Formula, Symmetry, Case, Functional, Remark, Result
gaseous Ta(SiH3)Cl4⁺, -, "doublet, rearranged, cation of: tetrachloro(silyl)tantalum", ωB97X-D3(BJ), -, ZPE correction 0.863 eV
rhodium aluminide (RhAl), #221, "H_i, at 1 bar H2, assuming no compound formation", r2SCAN meta-GGA, not checked against measurements, "log₁₀ ceq (dissolved H atoms per host atom, T = 100 °C) -22.0; log₁₀ ceq (dissolved H atoms per host atom, T = 400 °C) -13.4; log₁₀ ceq (dissolved H atoms per host atom, T = 800 °C) -9.4"
3C-silicon carbide, #216, "Sr_C, net charge +4 per defect, number density 1 x 10^20/cm^3, scattering by free charge carriers excluded", r2SCAN + T-matrix and Boltzmann transport, "this method missed its lab check on dopants that give free carriers; the defect's scattering is probably a little low; rough, as an atom is too loosely held to be harmonic", κph at room temperature for a 20 nm phonon-boundary scattering length 25.8 W/m-K; κph at room temperature for a 100 nm phonon-boundary scattering length 54.2 W/m-K; κph at room temperature for a 1000 nm phonon-boundary scattering length 96.6 W/m-K
bcc Mo(211) with one adsorbed Cl atom per cell, -, 146 Å² surface cell, LAK + Boltzmann transport, the same calculation in r2SCAN missed its lab check, "fraction of drift momentum lost in surface scattering, 1 - p (0 if specular) 0.455; ⟨Δρ·d⟩ per surface, average over current directions, thick film 5.40 μΩ cm nm; one surface's contribution to (ρ − ρ0)d in a thick film with current along [1-1-1] 4.73 μΩ cm nm; one surface's contribution to (ρ − ρ0)d in a thick film with current along [01-1] 6.07 μΩ cm nm; diffuse-scattering cross-section of a single defect 13.3 Å²; increase in ρt over the clean surface, normalized to 1 defect per nm² 1.58 μΩ cm nm"
a-Sc2O3, -, "reaction Sc-O + H2O → Sc-OH + H-O of one molecule with one Sc-O bond, typical-bond average, N = 3", r2SCAN on r2SCAN+rVV10 geometries, the same calculation in r2SCAN+rVV10 missed its lab check on reaction energies; a learned potential made the glass; the search is unsure in glasses with a metal; many such bonds gave no path; at some sites the attacked bond doesn't fully break, reaction energy relative to the gas-phase molecule and the pristine glass (negative = exothermic) 1.34 eV
bare Ru(0001), -, "reaction MoCl5 → MoCl5* (between the inhibitors) at a full inhibitor layer of butanal (bound by butanal → C4H7O* + ½ H2; 3.8 per nm²), 1.57 nm² cell", optB88-vdW//r2SCAN+rVV10, not checked against measurements; the top may be a constrained point on the way into the layer, TS energy relative to separated reactants -1.18 eV
diamond cubic silicon, -, "(Cl_i + S_Si) complex, charge +1, Cs symmetry, local vibrational mode: the only one, mainly a stretch of Si-Cl", r2SCAN meta-GGA, -, "isotope shift of the harmonic wavenumber (³⁷Cl in place of ³⁵Cl at the defect's Cl) -8.4 cm-1; Δω_harm (³²S → ³⁴S, defect S atom) -0.4 cm⁻¹; Δω_harm (²⁸Si→³⁰Si, one Si at 2.04 Å from defect Cl) -8.0 cm⁻¹"
IGZO (InGaZnO4), #10, "(Zn_Ga + Si_Ga) complex, Ga and Zn ordered in rows, charge +1, spin 1/2, about C1 symmetry, nucleus: Si with 4 O at 1.64 to 1.68 Å, part of the defect, 5.18 Å from the atom with the most spin", DD-PBE0 on HSE06 geometries, the isotropic part lacks core polarization, ²⁹Si isotropic hyperfine coupling constant 0.10 MHz; anisotropic ²⁹Si hyperfine constant b (A∥ = a + 2b) -0.09 MHz
dissociative ionization of gaseous C2F5CH2OH into CF3CF2CH2O + H⁺ + 2 e⁻ by electron impact, -, "parent molecule: 2,2,3,3,3-pentafluoro-1-propanol", r2SCAN-D4//ωB97X-D3(BJ), -, thermochemical onset at 0 K 17.88 eV
a single C adatom on bare α-Al2O3(0001), -, -, transition-state theory on HSE06//r2SCAN+rVV10, "the same calculation in r2SCAN+rVV10 missed its lab check on barriers; the prefactor is assumed, and may be tenfold off", single-path hopping rate in the most favourable direction at 25 °C 3.6e-12 s⁻¹; single-path hopping rate in the most favourable direction at 100 °C 3.3e-07 s⁻¹; single-path hopping rate in the most favourable direction at 250 °C 0.17 s⁻¹; single-path hopping rate in the most favourable direction at 400 °C 260 s⁻¹
Cu, Fm-3m, F on Cu's site, r2SCAN meta-GGA, not checked against measurements, formation energy above that of the most favorable F site 0.00 eV
OH adsorbed on O-precovered Rh(111) with 6.0 O atoms per nm², -, 1.01 nm² of surface per periodic cell, rev-vdW-DF2, -, net charge of the adsorbed species by Bader analysis -0.37 e; adsorption-induced work function change -0.15 eV; top harmonic vibrational frequency of the adsorbed species 3552 cm⁻¹